First-principles data

orthorhombic La3Ga2P (Cmmm) was studied in derived from our DFT code (r²SCAN) and from the RPA on formation and cohesion (on r²SCAN's orbitals), where its RPA–DFT formation energy discrepancy equals 0.10 eV/atom. SrPtAs (P63/mmc) was studied in derived from our DFT code (r²SCAN) and from the RPA on formation and cohesion (on r²SCAN's orbitals), where its RPA–DFT formation energy discrepancy equals 0.08 eV/atom. Within derived from VASP (r²SCAN) and from the RPA on formation and cohesion (on r²SCAN's orbitals), tetragonal zinc silicon nitride (I-42d) is found to have a RPA–DFT formation energy discrepancy of 0.03 eV/atom. Within derived from VASP (r²SCAN) and from the RPA on formation and cohesion (on r²SCAN's orbitals), LaIrSi (P213) is found to have a RPA–DFT formation energy discrepancy of 0.18 eV/atom. YCoC2 (Amm2) was studied in derived from VASP (r²SCAN) and from the RPA on formation and cohesion (on r²SCAN's orbitals), where its RPA–DFT formation energy discrepancy equals 0.03 eV/atom. half-Heusler TiIrSb (F-43m) was studied in derived from VASP (r²SCAN) and from the RPA on formation and cohesion (on r²SCAN's orbitals), where its RPA–DFT formation energy discrepancy equals 0.09 eV/atom. rhombohedral La2Pd3Ge (R-3m) was studied in derived from our DFT code (r²SCAN) and from the RPA on formation and cohesion (on r²SCAN's orbitals), where its RPA–DFT formation energy discrepancy equals 0.05 eV/atom. Within derived from our DFT code (r²SCAN) and from the RPA on formation and cohesion (on r²SCAN's orbitals), WC-type MoN (P-6m2) is found to have a RPA–DFT formation energy discrepancy of 0.11 eV/atom. Within derived from our DFT code (r²SCAN) and from the RPA on formation and cohesion (on r²SCAN's orbitals), tetragonal osmium monoboride (I41md) is found to have a RPA–DFT formation energy discrepancy of 0.04 eV/atom. cubic TiW (Fd-3m) was studied in derived from VASP (BEEF-vdW) and from the RPA on formation and cohesion (on r²SCAN's orbitals), where its RPA–DFT formation energy discrepancy equals 0.04 eV/atom. Within derived from VASP (r²SCAN) and from the RPA on formation and cohesion (on r²SCAN's orbitals), NiScF7 (Imma) is found to have a RPA–DFT formation energy discrepancy of 0.21 eV/atom. LaYC2 (Pmn21) was studied in derived from our DFT code (PBEsol) and from the RPA on formation and cohesion (on r²SCAN's orbitals), where its RPA–DFT formation energy discrepancy equals 0.06 eV/atom. chalcopyrite copper aluminum ditelluride was studied in derived from our DFT code (r²SCAN) and from the RPA on formation and cohesion (on r²SCAN's orbitals), where its RPA–DFT formation energy discrepancy equals 0.10 eV/atom. Within derived from our DFT code (r²SCAN) and from the RPA on formation and cohesion (on r²SCAN's orbitals), tetragonal niobium phosphide (I41md) is found to have a RPA–DFT formation energy discrepancy of 0.03 eV/atom. hexagonal Zr5Pt3C (P63/mcm) was studied in derived from our DFT code (r²SCAN) and from the RPA on formation and cohesion (on r²SCAN's orbitals), where its RPA–DFT formation energy discrepancy equals 0.06 eV/atom. tetragonal CuSiP2 (I-42d) was studied in derived from VASP (r²SCAN) and from the RPA on formation and cohesion (on r²SCAN's orbitals), where its RPA–DFT formation energy discrepancy equals 0.07 eV/atom. Within derived from our DFT code (r²SCAN) and from the RPA on formation and cohesion (on r²SCAN's orbitals), tetragonal TiW4Si3 (I4/mcm) is found to have a RPA–DFT formation energy discrepancy of 0.06 eV/atom. Pd4In3Ge (Im-3m) was studied in derived from our DFT code (r²SCAN) and from the RPA on formation and cohesion (on r²SCAN's orbitals), where its RPA–DFT formation energy discrepancy equals 0.04 eV/atom.